## freestanding graphene, one impact of a neutral 15 eV Ar atom, 0° incidence, aimed 0.1 Å from the midpoint of the widest opening between the uppermost atoms, line of flight 1.32 Å from a top-layer C atom and 1.36 Å from a second top-layer C atom, T_slab = 0 K, at the force maximum on the projectile
r2SCAN molecular dynamics results
remark: one trajectory, not a mean
total force on the impinging particle: 20.2 eV/Å
projectile distance to the closest carbon atom: 2.07 Å
vertical distance of the projectile below the host's top atom (negative above it): -1.31 Å
projectile's kinetic energy: 2.18 eV

## initially bare W(110) after adding 14.2 O per nm², one impact of a neutral 25 eV Ar atom, along the normal, aimed 0.1 Å from the highest W atom, closest distance of the line 1.59 Å to O 1.2 Å above the top and 1.61 Å to O 1.2 Å above the top, with the slab at 0 K, when the force on the projectile is greatest
r2SCAN molecular dynamics results
remark: one trajectory, not a mean
total force on the impinging particle: 50.6 eV/Å
projectile distance to the closest tungsten atom: 1.66 Å
vertical distance of the projectile below the host's top atom (negative above it): -1.61 Å
projectile's kinetic energy: 0.73 eV